- zinc-blende gallium(III) phosphide (No. 216), Ir-for-Ga substitution (Ir_Ga): HSE06 (remark: a charge may not be stable) upper limit of the stable charge-state range 2 e